Compound & Space group & Case & Functional & Remark & Result \\
\hline
YScAl2As4 & R-3m & - & PBE & - & density of states within about 0.4 eV of the Fermi level 0.271 states/eV per atom \\
ordered Hf0.25Zr0.5Ti0.25N & Imma & Imma configuration, 62% heteroatomic pairs & PBE & - & density of states within about 0.4 eV of the Fermi level 0.386 states/eV per atom; energy relative to the Cmmm order -6.506 meV/atom \\
Cu & - & - & LDA & - & density of states within about 0.4 eV of the Fermi level 0.317 states/eV per atom \\
ZrSn2SiGe4 & Cm & Cm configuration, 0% heteroatomic pairs & r²SCAN & - & density of states within about 0.4 eV of the Fermi level 0.275 states/eV per atom; energy relative to the Pm order -98.55 meV/atom \\
Ti2NbVO8 & Pmmm & - & AM05 & - & density of states within about 0.4 eV of the Fermi level 0.423 states/eV per atom; spin polarisation near the Fermi level 59.82 %; largest spin moment on one atom 1.221 μB \\
Sr8K2Si3S5 & Fmm2 & P = 1 GPa & PBE & doubtful: the average over energy may be far from the value at the Fermi level itself, and can even change the other way & density of states within about 0.4 eV of the Fermi level 0.469 states/eV per atom \\
ordered VSe0.25Te1.75 & P3m1 & - & rev-vdW-DF2 & - & density of states within about 0.4 eV of the Fermi level 0.591 states/eV per atom; spin polarisation near the Fermi level -15.86 %; largest spin moment on one atom 0.874 μB \\
Hf2Ta3MoC6 & Cm & - & optB88-vdW & - & density of states within about 0.4 eV of the Fermi level 0.322 states/eV per atom \\
Ir2HfWO8 & Pmmm & - & PBEsol & - & density of states within about 0.4 eV of the Fermi level 0.411 states/eV per atom \\
TiSSe & P-6m2 & fixed MoSSe cell & r2SCAN+rVV10 & - & density of states within about 0.4 eV of the Fermi level 0.367 states/eV per atom \\
ZnMnTa & Ama2 & - & RPBE & - & density of states within about 0.4 eV of the Fermi level 0.920 states/eV per atom \\
ordered Hf0.25Zr0.5Ti0.25Si & Pm & (001) in-plane biaxial strain of -3%, no out-of-plane cell relaxation & r²SCAN & doubtful: the average over energy may be far from the value at the Fermi level itself, and can even change the other way & density of states within about 0.4 eV of the Fermi level 0.287 states/eV per atom \\
Zn2CuO3 & P6_3mc & - & PBE & doubtful & density of states within about 0.4 eV of the Fermi level 0.507 states/eV per atom \\
NaInO & P4/mmm & - & PW91 & - & density of states within about 0.4 eV of the Fermi level 0.237 states/eV per atom \\
FeBa3N3 & P6_3/m & (0001) in-plane biaxial strain of -4.5% & PBEsol & - & density of states within about 0.4 eV of the Fermi level 0.352 states/eV per atom; largest spin moment on one atom 1.409 μB; energy relative to the unstrained cell 31.45 meV/atom; mean in-plane stress, positive in tension -6.136 GPa \\
CuCd3Zn2O6 & P3m1 & - & LDA & - & density of states within about 0.4 eV of the Fermi level 0.288 states/eV per atom; largest spin moment on one atom 0.000 μB \\